Simulation summary

[RPBE] ordered HgSe0.2Te0.8 in Cm, monoclinic: cell volume per atom = 37.0 Å³ per atom